DFT results

AsSeBr (P6$_3$mc, no. 186)
functional: rMS-RPBEl
hole effective mass m$_h$* harmonically averaged over directions: 0.764 m0